Task: estimate the PBE+D3 result for a (11-20)-oriented Mg2AsI surface (R3m) (t_film = 11.2 Å).
Answer: E_vac − E_VBM 4.99 eV

Task: estimate the HSE06@PBE result for a sheet of Bi2Sb2SeTe5 (C2/m) (2 layers).
Answer: E_vac − E_VBM 4.93 eV

Task: estimate the HSE06@PBE result for a (010)-oriented slab of CdHgZnTe3 (approximately 9 Å in thickness, {100}-oriented with respect to the parent tetragonal axes).
Answer: E_vac − E_VBM 5.55 eV

Q: What does GGA-PBEsol give for a (010)-oriented Mg2CdZn2Te5 surface (Imm2) (t_film = 4.4 Å)?
A: The E_vac − E_VBM is 5.56 eV.

Task: estimate the revPBE result for a (110)-oriented zinc blende BP surface (F-43m) (t_film = 6.4 Å).
Answer: E_vac − E_VBM 5.70 eV

Q: What does GGA-PBE give for a (11-20)-oriented InGaSb2 surface (P3m1) (t_film = 8.9 Å)?
A: The E_vac − E_VBM is 4.74 eV.

Task: estimate the GGA-PBEsol result for a (110)-oriented SrCaOsH6 surface (F-43m) (t_film = 10.4 Å).
Answer: E_vac − E_VBM 4.02 eV

Q: What does GGA-PBE give for the (11-20) surface of Pb4SnSe5 (R-3m) (6.6 Å film)?
A: The E_vac − E_VBM is 4.04 eV.